Relaxed structures from a DFT study of O3 adsorbed on β-Si3N4(0001) with 6.0 Si-H and 6.0 NH per nm²

They can include metastable forms and reference structures, such as a clean host or a free molecule. Learned potentials proposed many of the starting structures, and made any amorphous part.

A slab (H36N60O3Si45), relaxed in r2SCAN+rVV10 with the first 60 atoms held:
144
Lattice="13.1581 0 0 -6.5791 11.3953 0 0 0 25" pbc="T T F"
H 10.907 0.976 5
H 6.859 1.361 5
H 1.971 1.461 5
H 4.328 4.775 5
H 0.28 5.159 5
H 8.55 5.26 5
H -2.251 8.573 5
H 6.859 8.957 5
H 1.971 9.058 5
H 4.546 1.866 5.36
H -0.657 2.727 5.36
H 9.268 3.005 5.359
H -2.033 5.664 5.36
H 5.922 6.525 5.36
H 2.689 6.803 5.359
H 4.546 9.463 5.36
H -0.657 10.323 5.36
H -3.89 10.602 5.359
N 8.772 0 6.197
Si 10.487 0.212 6.197
Si 7.731 1.379 6.197
Si 1.52 2.207 6.197
N -0.203 2.392 6.197
N 4.609 2.426 6.197
N 8.752 2.779 6.197
N 2.193 3.798 6.197
Si 3.908 4.011 6.197
Si 1.152 5.177 6.197
Si 8.099 6.006 6.197
N -1.97 6.225 6.197
N 6.376 6.191 6.197
N 2.173 6.577 6.197
N -4.386 7.597 6.197
Si -2.672 7.809 6.197
Si 7.731 8.975 6.197
Si 1.52 9.804 6.197
N -0.203 9.989 6.197
N 4.609 10.023 6.197
N -4.406 10.375 6.197
N 4.386 0 7.649
N 10.985 1.02 7.649
N 1.97 1.372 7.649
N 6.782 1.406 7.649
Si 5.059 1.591 7.649
Si -1.152 2.42 7.649
Si 9.251 3.586 7.649
N -2.193 3.799 7.649
N 4.406 4.818 7.649
N 0.203 5.205 7.649
N 8.549 5.171 7.649
Si -1.52 5.389 7.649
Si 5.427 6.218 7.649
Si 2.672 7.384 7.649
N 4.386 7.597 7.649
N -2.173 8.617 7.649
N 1.97 8.969 7.649
N 6.782 9.003 7.649
Si 5.059 9.188 7.649
Si -1.152 10.017 7.649
Si -3.908 11.183 7.649
N 8.772 0 9.108
Si 10.489 0.201 9.097
Si 7.74 1.384 9.095
Si 1.51 2.213 9.095
N -0.219 2.392 9.105
N 4.615 2.413 9.103
N 8.76 2.792 9.104
N 2.192 3.799 9.107
Si 3.908 4.001 9.095
Si 1.16 5.185 9.097
Si 8.088 6.01 9.096
N -1.965 6.21 9.105
N 6.362 6.188 9.102
N 2.18 6.589 9.1
N -4.387 7.596 9.107
Si -2.671 7.799 9.095
Si 7.738 8.981 9.096
Si 1.511 9.807 9.097
N -0.218 9.99 9.104
N 4.617 10.011 9.102
N -4.398 10.388 9.104
N 10.964 1.017 10.536
N 1.984 1.393 10.533
N 6.792 1.385 10.532
N 4.386 4.818 10.533
N 0.214 5.186 10.536
N 8.558 5.19 10.537
N -2.199 8.62 10.532
N 1.983 8.986 10.533
N 6.792 8.984 10.533
Si 5.076 1.589 10.569
Si -1.162 2.403 10.573
Si 9.242 3.602 10.572
Si -1.501 5.387 10.573
Si 5.417 6.207 10.571
Si 2.668 7.397 10.571
Si 5.074 9.184 10.571
Si -1.162 10.003 10.569
Si -3.914 11.199 10.569
N 4.387 0.001 10.675
N -2.194 3.797 10.68
N 4.387 7.596 10.654
N 4.602 2.49 11.95
N 2.136 6.538 11.948
N -0.146 9.96 11.95
N -4.458 10.34 11.949
Si 10.477 0.241 12.013
Si 7.703 1.342 12.009
Si 1.562 2.201 12.01
N -0.144 2.36 11.953
N 8.696 2.74 11.952
Si 3.897 4.055 12.014
Si 1.132 5.159 12.016
Si 8.129 6 12.014
N 6.427 6.169 11.956
N -1.976 6.292 11.951
Si -2.688 7.851 12.009
Si 7.697 8.95 12.015
Si 1.561 9.786 12.016
N 4.598 10.074 11.956
N 2.194 3.8 12.15
N 8.769 7.599 12.151
N 2.193 11.391 12.153
H 4.595 1.952 12.806
H -0.601 2.663 12.803
H 9.182 2.99 12.804
H -1.977 5.756 12.809
H 5.956 6.505 12.792
H 2.661 6.761 12.79
H 4.531 9.502 12.792
H -0.611 10.231 12.806
H -3.994 10.61 12.807
H 10.947 1.033 13.171
H 2.007 1.397 13.169
H 6.785 1.362 13.169
H 4.376 4.83 13.175
H 0.207 5.165 13.169
H 8.579 5.196 13.172
H -2.213 8.634 13.17
H 1.994 8.985 13.177
H 6.789 8.975 13.176
O 4.407 7.494 13.942
O 2.936 6.324 15.054
O 4.04 6.96 15.072

A slab (H36N60O3Si45), relaxed in r2SCAN+rVV10 with the first 60 atoms held:
144
Lattice="13.1581 0 0 -6.5791 11.3953 0 0 0 25" pbc="T T F"
H 10.907 0.976 5
H 6.859 1.361 5
H 1.971 1.461 5
H 4.328 4.775 5
H 0.28 5.159 5
H 8.55 5.26 5
H -2.251 8.573 5
H 6.859 8.957 5
H 1.971 9.058 5
H 4.546 1.866 5.36
H -0.657 2.727 5.36
H 9.268 3.005 5.359
H -2.033 5.664 5.36
H 5.922 6.525 5.36
H 2.689 6.803 5.359
H 4.546 9.463 5.36
H -0.657 10.323 5.36
H -3.89 10.602 5.359
N 8.772 0 6.197
Si 10.487 0.212 6.197
Si 7.731 1.379 6.197
Si 1.52 2.207 6.197
N -0.203 2.392 6.197
N 4.609 2.426 6.197
N 8.752 2.779 6.197
N 2.193 3.798 6.197
Si 3.908 4.011 6.197
Si 1.152 5.177 6.197
Si 8.099 6.006 6.197
N -1.97 6.225 6.197
N 6.376 6.191 6.197
N 2.173 6.577 6.197
N -4.386 7.597 6.197
Si -2.672 7.809 6.197
Si 7.731 8.975 6.197
Si 1.52 9.804 6.197
N -0.203 9.989 6.197
N 4.609 10.023 6.197
N -4.406 10.375 6.197
N 4.386 0 7.649
N 10.985 1.02 7.649
N 1.97 1.372 7.649
N 6.782 1.406 7.649
Si 5.059 1.591 7.649
Si -1.152 2.42 7.649
Si 9.251 3.586 7.649
N -2.193 3.799 7.649
N 4.406 4.818 7.649
N 0.203 5.205 7.649
N 8.549 5.171 7.649
Si -1.52 5.389 7.649
Si 5.427 6.218 7.649
Si 2.672 7.384 7.649
N 4.386 7.597 7.649
N -2.173 8.617 7.649
N 1.97 8.969 7.649
N 6.782 9.003 7.649
Si 5.059 9.188 7.649
Si -1.152 10.017 7.649
Si -3.908 11.183 7.649
N 8.772 0 9.108
Si 10.487 0.202 9.095
Si 7.737 1.385 9.097
Si 1.511 2.212 9.095
N -0.218 2.393 9.103
N 4.617 2.414 9.101
N 8.76 2.791 9.103
N 2.194 3.799 9.107
Si 3.91 3.999 9.097
Si 1.161 5.183 9.095
Si 8.089 6.011 9.095
N -1.964 6.211 9.104
N 6.36 6.193 9.105
N 2.181 6.59 9.105
N -4.386 7.598 9.107
Si -2.67 7.8 9.096
Si 7.739 8.983 9.096
Si 1.508 9.808 9.096
N -0.218 9.988 9.103
N 4.617 10.01 9.104
N -4.401 10.389 9.102
N 10.961 1.022 10.532
N 1.98 1.389 10.533
N 6.791 1.387 10.533
N 4.384 4.818 10.536
N 0.213 5.182 10.532
N 8.565 5.191 10.532
N -2.195 8.618 10.533
N 1.978 8.989 10.536
N 6.794 8.985 10.537
Si 5.072 1.588 10.571
Si -1.162 2.406 10.569
Si 9.244 3.601 10.569
Si -1.503 5.386 10.569
Si 5.415 6.203 10.572
Si 2.662 7.402 10.573
Si 5.077 9.187 10.572
Si -1.163 10.006 10.571
Si -3.912 11.197 10.571
N -2.193 3.797 10.675
N 4.385 7.598 10.68
N -2.194 11.394 10.655
N -0.144 2.366 11.95
N 4.595 2.479 11.948
N 8.699 2.743 11.95
N -1.975 6.287 11.949
Si 10.469 0.255 12.009
Si 7.694 1.352 12.016
Si 1.563 2.195 12.014
Si 3.901 4.038 12.016
Si 1.124 5.143 12.01
Si 8.143 5.999 12.009
N 6.436 6.162 11.951
N 2.116 6.541 11.952
Si -2.677 7.852 12.015
Si 7.71 8.952 12.014
Si 1.549 9.798 12.013
N -0.154 9.973 11.956
N 4.604 10.091 11.952
N -4.451 10.342 11.955
N 8.768 0.002 12.154
N 2.194 3.797 12.15
N -4.383 7.598 12.151
H 4.531 1.917 12.794
H -0.608 2.641 12.806
H 9.166 3.01 12.806
H -1.974 5.75 12.807
H 5.973 6.432 12.808
H 2.606 6.786 12.803
H 4.579 9.546 12.804
H -0.615 10.316 12.792
H -3.927 10.583 12.793
H 10.945 1.04 13.169
H 1.995 1.392 13.175
H 6.784 1.377 13.177
H 4.37 4.835 13.17
H 0.206 5.16 13.169
H 8.584 5.196 13.17
H -2.201 8.625 13.176
H 2 8.995 13.171
H 6.789 8.963 13.172
O 4.285 0.022 13.941
O 4.006 0.612 15.069
O 4.029 1.886 15.051
